DFT results

LDA on r²SCAN+rVV10 geometries run on 6-cation-layer rutile (P42/mnm) GeO2(110) slab in vacuum, bare 2×1 supercell of 36 Å² with 2 Sc substituting for Ge and 1 O vacancy, dopants in cation layer 2 from the surface (remark: not checked against measurements) finished: solution energy (taking up bixbyite Sc2O3 and giving off rutile GeO2) = 1.266 eV per Sc, change in vacuum-level offset upon doping (face nearer the dopants minus far face) = -1.98 eV
LDA on r²SCAN+rVV10 geometries run on substrate-free film of 6 cation layers cut parallel to (10-10) from a wurtzite-type AlN crystal (P63mc), p(3×2), clean surfaces, 1 Sc on Al sites per 92 Å², dopants one cation layer below the surface (remark: not checked against measurements) finished: solution energy (taking up rock-salt ScN and giving off wurtzite AlN) = 1.142 eV per Sc, change in vacuum-level offset upon doping (face nearer the dopants minus far face) = -0.10 eV
LDA on r²SCAN+rVV10 geometries run on a free-standing (100) film of 6 cation layers cut from β (C2/m) Ga2O3, indexed on a 12.2 × 3.0 × 5.8 Å cell, 2×1 cell, bare, doped with 1 Sc for Ga per 35 Å² cell, dopants in the middle layers (remark: not checked against measurements) finished: solution energy (taking up bixbyite Sc2O3 and giving off β-Ga2O3) = 0.337 eV per Sc, doping-induced change in vacuum-level offset (absolute value) = 0.16 eV
LDA on r²SCAN+rVV10 geometries run on substrate-free Hf0.5Zr0.5O2 film 6 cation layers thick, cut parallel to the (-111) plane of the monoclinic P21/c crystal, alternating Hf and Zr planes, bare slab, 2 Sc replacing Hf plus 1 O vacancy per 44 Å² in-plane cell, dopants one cation layer below the surface (remark: not checked against measurements; includes a move of the O vacancy to the surface) finished: Sc substitution energy, bixbyite-structure Sc2O3 consumed and monoclinic HfO2 produced = 0.387 eV per Sc, change in vacuum-level offset upon doping (face nearer the dopants minus far face) = -0.61 eV